DFT results

Calculations on tetragonal ordered SrMg0.5Zn0.5 (space group P4/mmm, No. 123) with LDA yield a density of states N(E) averaged over approximately EF ± 0.2 eV of 0.767 states/eV per atom and a mean Fermi velocity ⟨vF⟩ of 4.197 10⁵ m/s. Calculations on RuNi2Si3 (space group P4/mmm) (on the lattice of RuNi2Ga3) with PBEsol yield a density of states N(E) averaged over approximately EF ± 0.2 eV of 0.305 states/eV per atom. Calculations on Zr2AgIn (space group Cmmm) (on the lattice of Zr2ZnIn) with HSE06 yield a density of states N(E) averaged over approximately EF ± 0.2 eV of 0.748 states/eV per atom and a mean Fermi velocity ⟨vF⟩ of 4.577 10⁵ m/s. With AM05, we obtain for Sc3GaAl3Ge2 (space group P-62m) a density of states N(E) averaged over approximately EF ± 0.2 eV of 0.433 states/eV per atom. With PBEsol, we obtain for α-Sn (space group Fd-3m, No. 227) (+2.4% (001) biaxial strain, out-of-plane dimension fixed) a density of states N(E) averaged over approximately EF ± 0.2 eV of 0.096 states/eV per atom, a total energy per atom referenced to zero strain of 9.377 meV/atom and a mean biaxial stress (tension positive) of 1.984 GPa. Calculations on monoclinic Ge1 Pt1 V1 (space group P21/m, No. 11) (+4.5% (100) biaxial strain, out-of-plane dimension fixed) with PBEsol yield a density of states N(E) averaged over approximately EF ± 0.2 eV of 0.620 states/eV per atom and a mean biaxial stress (tension positive) of 15.66 GPa. With PBEsol+SOC, we obtain for TiRhAg2 (space group I4/mmm) (at 3 GPa) a density of states N(E) averaged over approximately EF ± 0.2 eV of 0.415 states/eV per atom and a mean Fermi velocity ⟨vF⟩ of 4.048 10⁵ m/s. With r2SCAN, we obtain for CaCuF6 (space group R-3) (-1.6% biaxial strain in the (0001) plane) (remark: doubtful: the average over energy may be far from the value at the Fermi level itself, and can even change the other way) a density of states N(E) averaged over approximately EF ± 0.2 eV of 0.630 states/eV per atom. With PBEsol, we obtain for MgMoNi2C (space group P4/mmm) (on the lattice of MgFeNi2C) a density of states N(E) averaged over approximately EF ± 0.2 eV of 0.903 states/eV per atom, a spin polarization P close to the Fermi level of -6.78 % and a highest spin magnetic moment among all atomic sites of 0.290 μB. With PBEsol, we obtain for cubic Mg1 Pd1 Pt1 Ti1 (space group F-43m, No. 216) a density of states N(E) averaged over approximately EF ± 0.2 eV of 0.791 states/eV per atom, a mean Fermi velocity ⟨vF⟩ of 3.619 10⁵ m/s, a polycrystalline shear modulus in the Voigt-Reuss-Hill approximation of 35.45 GPa, a Hill-averaged Young's modulus of 98.95 GPa, an elastic stiffness constant C11 of 171.8 GPa and an elastic stiffness constant C12 of 151.4 GPa. With r2SCAN, we obtain for rhombohedral F6 Pd1 Zr1 (space group R-3, No. 148) a density of states N(E) averaged over approximately EF ± 0.2 eV of 0.910 states/eV per atom. Calculations on cubic Ga1 Ni3 (space group Pm-3m, No. 221) with r2SCAN yield a density of states N(E) averaged over approximately EF ± 0.2 eV of 0.576 states/eV per atom, a mean Fermi velocity ⟨vF⟩ of 3.070 10⁵ m/s, a spin polarization P close to the Fermi level of -61.19 % and a highest spin magnetic moment among all atomic sites of 0.359 μB. With HISS+SOC, we obtain for cubic In1 Zn1 (space group Fd-3m, No. 227) a density of states N(E) averaged over approximately EF ± 0.2 eV of 0.299 states/eV per atom. Calculations on trigonal Nb1 Pt2 Se3 Te3 (space group P3m1, No. 156) with r2SCAN+D3(BJ) yield a density of states N(E) averaged over approximately EF ± 0.2 eV of 0.367 states/eV per atom. Calculations on orthorhombic Si3 Ti2 V1 (space group Amm2, No. 38) (ε_biax = -1.6% in the (100) plane) with r2SCAN yield a density of states N(E) averaged over approximately EF ± 0.2 eV of 0.509 states/eV per atom, a total energy per atom referenced to zero strain of 4.349 meV/atom and a mean biaxial stress (tension positive) of -3.462 GPa. With WC, we obtain for TaRhP (space group P-62m) a density of states N(E) averaged over approximately EF ± 0.2 eV of 0.539 states/eV per atom. With PBEsol, we obtain for EuAg2GaGe (space group I4mm) a density of states N(E) averaged over approximately EF ± 0.2 eV of 1.555 states/eV per atom, a spin polarization P close to the Fermi level of 74.55 %, a polycrystalline shear modulus in the Voigt-Reuss-Hill approximation of 33.03 GPa, a Hill-averaged Young's modulus of 86.86 GPa, an elastic stiffness constant C11 of 122.3 GPa and an elastic stiffness constant C12 of 34.69 GPa. Calculations on InGaNSb (space group Pm) with TM (remark: doubtful) yield a density of states N(E) averaged over approximately EF ± 0.2 eV of 0.198 states/eV per atom. Calculations on rhombohedral Mo1 Se2 (space group R-3m, No. 166) with r2SCAN yield a density of states N(E) averaged over approximately EF ± 0.2 eV of 0.325 states/eV per atom and a mean Fermi velocity ⟨vF⟩ of 3.654 10⁵ m/s. With SOGGA, we obtain for rhombohedral Ge3 Pb1 (space group R-3m, No. 166) (lattice fixed to that of SnGe3) a density of states N(E) averaged over approximately EF ± 0.2 eV of 0.126 states/eV per atom. With N12-SX, we obtain for orthorhombic ordered YIn0.5Ga0.5 (space group Amm2, No. 38) a density of states N(E) averaged over approximately EF ± 0.2 eV of 0.643 states/eV per atom. With TM, we obtain for cubic Mo1 Zn6 (space group Fm-3m, No. 225) a density of states N(E) averaged over approximately EF ± 0.2 eV of 0.721 states/eV per atom. Calculations on cubic Cd1 F6 Na2 (space group Fm-3m, No. 225) with WC (remark: doubtful: a missing or small moment may come from starting with too little spin, or none) yield a density of states N(E) averaged over approximately EF ± 0.2 eV of 0.786 states/eV per atom. Calculations on VTe2 (space group P63mc) with rVV10+SOC yield a density of states N(E) averaged over approximately EF ± 0.2 eV of 0.899 states/eV per atom, a highest spin magnetic moment among all atomic sites of 1.308 μB and a magnitude of the largest atomic orbital magnetic moment of 0.041 μB.